crystal & space group & theory & result \\
\hline
Ag$_2$Te$_3$ & Immm & r2SCAN+rVV10 & average Bader volume of Ag 22.2 Å³; average Bader volume of Te 32.2 Å³ \\
RbUTaS$_6$ & P312 & r2SCAN+rVV10 & average Bader volume of Rb 29.4 Å³; average Bader volume of U 17.3 Å³; average Bader volume of Ta 11.9 Å³; average Bader volume of S 32.7 Å³ \\
Na2MgMnO4 & P2/m & r2SCAN+U & average Bader volume of Na 7.5 Å³; average Bader volume of Mg 4.4 Å³; average Bader volume of Mn 7.0 Å³; average Bader volume of O 13.6 Å³ \\
Ta$_3$WB$_4$ & Amm2 & r²SCAN & average Bader volume of Ta 12.4 Å³; average Bader volume of W 14.2 Å³; average Bader volume of B 9.1 Å³ \\
MnPt$_2$Zn$_8$ & Immm & r²SCAN & average Bader volume of Mn 12.4 Å³; average Bader volume of Pt 21.0 Å³; average Bader volume of Zn 13.1 Å³ \\
La$_3$Mg & P4/mmm & r²SCAN & average Bader volume of La 35.8 Å³; average Bader volume of Mg 29.8 Å³ \\
MnP$_4$O$_{11}$ & P2$_1$/c & r2SCAN+U & average Bader volume of Mn 9.9 Å³; average Bader volume of P 2.9 Å³; average Bader volume of O 16.8 Å³ \\
CrFeP2 & Pmn21 & r²SCAN & average Bader volume of Cr 9.1 Å³; average Bader volume of Fe 10.0 Å³; average Bader volume of P 15.2 Å³ \\
CuNbO3Cl & P-1 & r2SCAN+U & average Bader volume of Cu 10.8 Å³; average Bader volume of Nb 10.0 Å³; average Bader volume of O 14.5 Å³; average Bader volume of Cl 22.7 Å³ \\
NdAu2Al2 & P4/nmm & r²SCAN & average Bader volume of Nd 20.5 Å³; average Bader volume of Au 31.5 Å³; average Bader volume of Al 8.7 Å³ \\
Y$_4$MgAu & F$\bar{4}$3m & r²SCAN & average Bader volume of Y 23.9 Å³; average Bader volume of Mg 33.6 Å³; average Bader volume of Au 40.0 Å³ \\
HfZr2Pt9 & P4/mmm & r²SCAN & average Bader volume of Hf 11.4 Å³; average Bader volume of Zr 11.4 Å³; average Bader volume of Pt 17.8 Å³ \\
Ta$_6$MoMn$_5$ & Cmmm & r²SCAN & average Bader volume of Ta 14.7 Å³; average Bader volume of Mo 16.9 Å³; average Bader volume of Mn 13.9 Å³ \\
PaSnCl$_6$ & R$\bar{3}$ & r2SCAN+rVV10 & average Bader volume of Pa 19.7 Å³; average Bader volume of Sn 22.0 Å³; average Bader volume of Cl 32.3 Å³ \\
AgCuF4 & C2/c & r2SCAN+U & average Bader volume of Ag 14.4 Å³; average Bader volume of Cu 9.4 Å³; average Bader volume of F 12.3 Å³ \\
Li$_3$Ni$_4$Ge$_4$ & I$\bar{4}$3m & r²SCAN & average Bader volume of Li 4.1 Å³; average Bader volume of Ni 16.0 Å³; average Bader volume of Ge 24.4 Å³ \\
Er$_4$OsBr$_4$ & C2/c & r2SCAN+rVV10 & average Bader volume of Er 17.4 Å³; average Bader volume of Os 34.1 Å³; average Bader volume of Br 33.7 Å³ \\
Ca5In6 & Immm & r²SCAN & average Bader volume of Ca 15.7 Å³; average Bader volume of In 39.5 Å³ \\
C5H6Cl3GeN & P21/c & r2SCAN+rVV10 & average Bader volume of N 13.4 Å³; average Bader volume of H 5.3 Å³; average Bader volume of Ge 22.9 Å³; average Bader volume of C 11.0 Å³; average Bader volume of Cl 32.3 Å³ \\
Tl$_2$Ca$_3$Br$_8$ & C2/m & r2SCAN+rVV10 & average Bader volume of Tl 33.5 Å³; average Bader volume of Ca 13.7 Å³; average Bader volume of Br 41.8 Å³ \\
Ti$_3$FeC & Cmcm & r²SCAN & average Bader volume of Ti 10.9 Å³; average Bader volume of Fe 21.4 Å³; average Bader volume of C 13.2 Å³ \\
ThVO$_4$Br & C2/m & r²SCAN & average Bader volume of Th 18.1 Å³; average Bader volume of V 7.6 Å³; average Bader volume of O 16.1 Å³; average Bader volume of Br 34.8 Å³ \\
Ba$_4$SnP & C2/c & r²SCAN & average Bader volume of Ba 41.1 Å³; average Bader volume of Sn 73.3 Å³; average Bader volume of P 46.4 Å³ \\
CrSn$_2$O$_5$ & P$\bar{1}$ & r2SCAN+U & average Bader volume of Cr 10.1 Å³; average Bader volume of Sn 10.7 Å³; average Bader volume of O 13.4 Å³ \\
YHfPt$_4$Si$_2$ & Amm2 & r²SCAN & average Bader volume of Y 13.2 Å³; average Bader volume of Hf 13.2 Å³; average Bader volume of Pt 21.0 Å³; average Bader volume of Si 10.9 Å³ \\
Co$_4$Ni$_4$Pt$_5$ & I4/m & r²SCAN & average Bader volume of Co 10.1 Å³; average Bader volume of Ni 10.8 Å³; average Bader volume of Pt 16.3 Å³ \\
Ca$_4$Zn$_3$FeSi$_8$O$_{24}$ & P1 & r2SCAN+U & average Bader volume of Ca 11.7 Å³; average Bader volume of Zn 8.5 Å³; average Bader volume of Fe 9.2 Å³; average Bader volume of Si 2.8 Å³; average Bader volume of O 14.3 Å³ \\
MgPdPt14 & P4/mmm & r²SCAN & average Bader volume of Mg 4.8 Å³; average Bader volume of Pd 13.4 Å³; average Bader volume of Pt 16.1 Å³ \\
Sc5Cu2Sb & I4/mcm & r²SCAN & average Bader volume of Sc 13.7 Å³; average Bader volume of Cu 26.9 Å³; average Bader volume of Sb 39.2 Å³ \\
Ni3Sn2V(PO4)6 & R3 & r2SCAN+U & average Bader volume of Ni 8.8 Å³; average Bader volume of Sn 11.0 Å³; average Bader volume of V 7.1 Å³; average Bader volume of P 2.9 Å³; average Bader volume of O 14.8 Å³ \\
K$_5$PaF$_9$ & Cmc2$_1$ & r²SCAN & average Bader volume of K 19.0 Å³; average Bader volume of Pa 16.1 Å³; average Bader volume of F 16.1 Å³ \\
BaAsF & C2/m & r2SCAN+rVV10 & average Bader volume of Ba 26.7 Å³; average Bader volume of As 28.3 Å³; average Bader volume of F 17.1 Å³ \\